r2SCAN+D3(BJ) gives C₁₀H₆F₂AuI₄N₂ in P-1, No. 2 a density of 3.490 g/cm³, a mean distance to the nearest neighbour of 1.439 Å, a lattice constant a of 6.399 Å, a lattice constant b of 8.585 Å, a lattice constant c of 8.770 Å and a mean distance from the F site to its first shell of neighbours of 2.193 Å.

DFT-r2SCAN gives AlAgMo2O8 in P-3m1 a volume of 14.1 Å³/atom.

rev-vdW-DF2 predicts that tetragonal FeBiO₃ (uniaxial strain ∥ [100]: +1.5%) has a largest spin moment on one atom of 3.664 μB, an energy relative to the unstrained cell of 1.203 meV/atom and a uniaxial stress, positive in tension of 2.082 GPa. Measurements on unstrained FeBiO3 (R3c) find an ordered moment of 3.75 μB (for Fe).

rev-vdW-DF2 predicts that WSbBi in I4/mmm, No. 139 (under uniaxial strain of +1.6% in the [001] direction, other dimensions fixed) has a density of states within about 0.2 eV of the Fermi level of 0.470 states/eV per atom, an energy relative to the unstrained cell of 0.583 meV/atom and a uniaxial stress, positive in tension of 0.778 GPa.